Simulation summary

| crystal | symmetry | system | functional | remark | mass-weighted displacement ΔQ between the charge states (+5/+4) [amu^½ Å] | largest displacement of an atom between the charge states (+5/+4) [Å] |
|---|---|---|---|---|---|---|
| HfO2 | Pca21 | N on O's site, on the O site with 4 Hf neighbours at a mean 2.18 Å, net spin 0 μB at charge +5 and 1 μB at charge +4, in a metastable form at charge +4 | hybrid DFT (HSE06) | it has rearranged away from the named sites; one charge is never the lowest (negative U); an unsure charge correction; a lower structure may be missing | 6.16 | 0.32 |